Calculated properties

When BeCs₄As₂ (space group R3̄m) is calculated with r2SCAN, the average electron effective mass is 0.33 m₀.
We ran r2SCAN+D3(BJ) on AgLiCl₂ (space group I4̄2d) and found that its average electron effective mass is 0.45 m₀.
When ZnSiS3 (space group R-3) is calculated with PBEsol, the average electron effective mass is 0.47 m₀.
When Bi2ZrO5 (space group Cmc21) is calculated with LDA (remark: doubtful), the average electron effective mass is 0.68 m₀.